We ran r²SCAN on a Zn atom (bonded to 5 O; to 4 O without the defect; 3.43 Å from the defect) at an O vacancy holding two H (charge +2; as one H on metal and a hydroxyl; the missing O was bonded to 1 In and 2 Ga; nearest metals Ga at 1.9 Å, Ga at 2.1 Å, In at 2.3 Å, Zn at 2.9 Å and Zn at 3.1 Å) in amorphous InGaZnO<sub>4</sub> (remark: not checked against measurements; a learned potential made the glass; includes a lasting rearrangement of the glass; without the cell's charged background, about 0.2 eV higher per unit of positive charge; with the core hole its sign may differ) and found that its initial-state Zn 1s binding-energy shift (relative to its element's mean in the defect-free film) is 0.09 eV and its initial-state Zn 1s binding-energy shift (relative to the same atom without the defect) is -0.28 eV.